Computed values

formula & space group & system & method & remark & result \\
\hline
CaZnSi$_2$N$_4$ & I-4, no. 82 & - & DFT-LDA & doubtful & hole conductivity effective mass (directional harmonic mean) 2.946 m_0 \\
InAt$_3$ & C2/m, no. 12 & two-dimensional (2D) nanosheet, 1 monolayer & MS-B86bl & - & hole conductivity effective mass (directional harmonic mean) 0.495 m_0 \\
CuSe$_2$Cl & P2$_1$/c, no. 14 & two-dimensional (2D) nanosheet, 2 monolayers & r²SCAN+D3(BJ)-ATM & - & hole conductivity effective mass (directional harmonic mean) 0.979 m_0 \\
β-tellurium(I) iodide & - & two-dimensional (2D) nanosheet, 1 monolayer & revTPSS & - & hole conductivity effective mass (directional harmonic mean) 0.611 m_0 \\
LiTl$_2$GaF$_6$ & P-3m1, no. 164 & - & HSEsol & doubtful & hole conductivity effective mass (directional harmonic mean) 1.734 m_0 \\
InGeS3 & P-31m & - & r²SCAN+D3(BJ)-ATM & - & hole conductivity effective mass (directional harmonic mean) 1.297 m_0 \\
ordered K$_{0.5}$Na$_{0.5}$CuTe & P-3m1, no. 164 & - & DFT-LDA & - & hole conductivity effective mass (directional harmonic mean) 0.154 m_0 \\
Bi4Al3GaO12 & P2, monoclinic & - & r2SCAN meta-GGA & - & hole conductivity effective mass (directional harmonic mean) 1.228 m_0; excess enthalpy over a mechanical mixture of Pcca BiGaO$_3$ and Pcca BiAlO$_3$ 1.888 meV atom⁻¹ \\
CaZnSiGeN4 & I-4 & - & DFT (PBEsol) & doubtful & hole conductivity effective mass (directional harmonic mean) 1.781 m_0 \\
HMgOF & Pmn2$_1$, no. 31 & - & SCAN & doubtful & hole conductivity effective mass (directional harmonic mean) 1.702 m_0 \\
SnPb$_2$Cd$_2$S$_5$ & Cm, no. 8 & - & MS-PBEl & - & hole conductivity effective mass (directional harmonic mean) 0.407 m_0 \\
stannic sulfide (SnS$_2$) & R-3m, no. 166 & two-dimensional (2D) nanosheet, 2 monolayers & TASK & - & hole conductivity effective mass (directional harmonic mean) 0.543 m_0 \\